{"formula": "BrFeLa", "sg": "P-3m1, No. 164", "xc": "r2SCAN+rVV10", "remark": "the magnetic order is undecided", "magnetic moment [μB/atom]": 0.50}
{"formula": "ScMgPdCu", "sg": "P4/nmm", "xc": "DFT-PBEsol", "magnetic moment [μB/atom]": 0.00}
{"formula": "LiReO4 (lithium rhenate(VII))", "sg": "F-43m, No. 216", "xc": "DFT-HSE06", "computed least direct gap [eV]": 6.15}
{"formula": "NiRh2O4 (nickel rhodite)", "sg": "Imma, No. 74", "xc": "r2SCAN+U", "volume [Å³/atom]": 11.0}
{"formula": "CuGaS3Zn", "sg": "C2221, No. 20", "xc": "DD-r2SCANH with spin-orbit coupling", "excess of the least direct gap over the band gap by DD-r2SCANH [eV]": 0.00}
{"formula": "Co2Mn3F10", "sg": "C2/m", "xc": "PBE+U", "remark": "the magnetic order is undecided", "magnetic moment [μB/atom]": 0.60}
{"formula": "F6LiScSr", "sg": "P-31c, No. 163", "xc": "DFT-r2SCAN", "formation energy [eV/atom]": -4.00}
{"formula": "MgO2Zn", "sg": "P3m1, No. 156", "xc": "DFT-r2SCAN", "magnetic moment [μB/atom]": 0.00}